## InGaAl2B2P6 in No. 1
r2SCAN results
longitudinal speed of sound in a polycrystal: 7.378 km/s
transverse speed of sound in a polycrystal: 4.358 km/s
elastic Debye temperature: 549.5 K

## YRuIrSi2 in I-4m2
TM results
density of states within about 0.4 eV of the Fermi level: 0.343 states/eV per atom

## (100)-oriented Ta4FeCo surface in No. 97, 12.1 Å film
HISS results
calculated band gap: 0.00 eV

## MnFeHfSi2 in I-4m2, (100) surface, 7.4 Å film
PBEsol+DMFT results
calculated band gap: 0.00 eV

## ZrMoO4 in I41/amd, (110) surface, 3.5 Å film
r2SCAN results
ionization potential: 3.73 eV

## (010)-oriented V2FePt3 surface in No. 65, 11.3 Å film
r²SCAN+rVV10 results
remark: not the ground state; doubtful
net moment: 0.62 μB per atom

## Ca3ZnO in No. 166, chlorine substitutional on oxygen (Cl_O), 1 in 7
HSE06 results
density of states within about 0.4 eV of the Fermi level: 0.432 states/eV per atom

## 4H-CdBr2, 2D sheet, 4 layers
rVV10 results
remark: doubtful: two programs disagree under rVV10
hole mass (harmonic mean over directions): 3.267 m_e

## CaSn2Sb2 in No. 11
r2SCAN results
remark: doubtful
density of states within about 0.4 eV of the Fermi level: 0.399 states/eV per atom

## (11-20)-oriented BaPbF6 surface in No. 148, 11.1 Å film
mBEEF results
ionization potential: 9.87 eV

## V2GaC in P63/mmc, Fe substituting for V, 6.25% Fe
r2SCAN results
remark: doubtful
net spin moment of the cell: 2.259 μB

## Ti2C in No. 164, neutral carbon vacancy (V_C), 27-atom cell, Ti-rich
r²SCAN+rVV10 results
defect formation energy: 0.62 eV

## (11-20)-oriented HfTi2C2 surface in No. 166, 9.4 Å film
r²SCAN+SOC results
remark: doubtful: it includes the strain energy of another functional's geometry
surface energy: 2.96 J/m²

## (100)-oriented Mg8Bi surface in No. 139, 4.9 Å film
MS-PBEl results
remark: doubtful: it includes the strain energy of another functional's geometry
surface energy: 0.75 J/m²

## (001)-oriented Ti3Cu2O surface in No. 213, 5.0 Å film
r²SCAN+rVV10 results
calculated band gap: 0.00 eV

## (100)-oriented Fe2CoPdNi2 surface in No. 12, 7.5 Å film
PBEsol+DMFT results
largest lasting moment of a d shell in the paramagnet: 2.737 μB
largest instantaneous moment of a d shell: 2.887 μB

## Zn5S2Te3 in No. 119, gallium substitutional on zinc (Ga_Zn) (next to 4 S), 1 in 15
LDA results
calculated widest gap near the Fermi level: 0.666 eV
calculated gap between filled and empty levels: 0.000 eV

## Ba4PdSeI2 in No. 10, neutral selenium on the palladium site (Se_Pd), 32-atom cell, from the pure elements
PET-OMat-S (machine-learned potential) results
defect formation energy: -2.91 eV

## TlCuBiCl6 in No. 5
PET-OMat-S (machine-learned potential) results
lowest optical phonon at the zone centre (negative if imaginary): 29.29 cm⁻¹

## (11-20)-oriented MgCd2Se2Te surface in No. 156, 4.4 Å film
HSE06 results
surface energy: 0.25 J/m²

## In2Ge2O7 in No. 227, rhodium substitutional on germanium (Rh_Ge), 1 in 8
HSE12s results
calculated gap between filled and empty levels: 2.182 eV
net spin moment of the cell: 1 μB
largest spin moment on one atom: 0.695 μB

## BaGa2Se4 in No. 66, phosphorus substitutional on selenium (P_Se) (site 1 of 2), 1 in 16
PBEsol results
substitution energy: 2.28 eV

## (001)-oriented HfTi4N4 surface in No. 87, 6.3 Å film
HSE06 results
calculated band gap: 0.00 eV

## SrCaSn, (110) surface slab, about 11 Å thick, with Mg for the outermost Ca
N12-SX results
ionization potential: 3.33 eV

## In8SiGe3O4 in No. 5
r2SCAN results
energy of mixing from In2GeO and In2SiO in the I-42d structure: 0.418 meV/atom

## (11-20)-oriented InSnSb surface in No. 160, 4.2 Å film
mBEEF results
work function: 4.68 eV

## (010)-oriented Ca2MgWO6 surface in No. 14, 11.1 Å film
HISS+SOC results
calculated band gap: 4.30 eV

## (110)-oriented B1 InAs surface, 12.0 Å film
v2-sregTM results
density of states within about 0.2 eV of the Fermi level: 0.481 states/eV per atom

## (100)-oriented Ni6GeTe2 surface in No. 107, 5.5 Å film
HSE06 results
work function: 4.67 eV

## ZrNb2Mo in P4/mmm, (110) surface, 4.6 Å film
LDA results
work function: 3.94 eV

## Ti3MoRh2 in P-3m1, Ag substituting for Rh (next to 8 Ti), 1 in 12
r²SCAN+SOC results
remark: doubtful: it includes the strain energy of another functional's geometry
substitution energy: 2.65 eV

## MgPd6Ag5 in No. 12, neutral palladium vacancy (V_Pd) (next to 6 Ag, 2 Mg and 4 Pd), 36-atom cell
rev-vdW-DF2 results
density of states within about 0.4 eV of the Fermi level: 0.496 states/eV per atom